formula & symmetry & theory & result \\
\hline
Sr2MgAg16 & R3m & DFT-r2SCAN & silver 4d occupation number per atom 9.9; centroid of the occupied Ag 4d PDOS (E$_{F}$ = 0) -4.89 eV \\
LaAgSn & P-6m2 & DFT-r2SCAN & wavelength of the dip in R(λ) 460 nm; reflectivity at the bottom of the spectral dip 41 % \\
RbTl(SH)2 & I4/m & DFT-r2SCAN & density-of-states mass of conduction electrons 0.32 m₀; CB effective density of states at 300 K 4.5e+18 cm⁻³; energy separation to the next conduction band 0.92 eV; hole effective mass m$_{p}$* 1.0 m₀; hole DOS effective mass 1.2 m₀; valence-band effective DOS at 300 K 3.3e+19 cm⁻³ \\
Ca2PdPt3Al4 & P-4m2 & DFT-r2SCAN & unscreened Drude plasma energy 4.55 eV; minimum unscreened ħω_p over polarizations 3.69 eV; lowest plasmon energy 11.44 eV; quasi-static Q$_{LSPR}$ (−ε$_{1}$/ε$_{2}$) at 633 nm 1.1; fraction of incident sunlight absorbed by an opaque specimen 29 %; daylight transmittance of a 10 nm film 37 % \\
Pd$_{2}$La$_{6}$C & P2$_{1}$/c & DFT-r2SCAN & single-crystal elastic constant C11 61.2 GPa; single-crystal elastic constant C12 30.9 GPa; single-crystal elastic constant C13 31.7 GPa; single-crystal elastic constant C22 62.4 GPa; single-crystal elastic constant C23 26.4 GPa; single-crystal elastic constant C33 55.7 GPa \\
YNi4Al & Cmmm & DFT-r2SCAN & ΔH$_{f}$ -0.5 eV per atom \\
C$_{12}$H$_{17}$ClN$_{2}$OS & P-1 & r2SCAN+rVV10 & nearest-neighbour bond length d(C–S) 1.73 Å; nearest-neighbour bond length d(H–Cl) 1.99 Å \\
In$_{2}$IrMg$_{6}$ & Immm & DFT-r2SCAN & C$_{abs}$/V of a small sphere in water (400–700 nm) 12 μm²/μm³; C$_{abs}$/V of a small sphere in water (700–1350 nm) 5.6 μm²/μm³ \\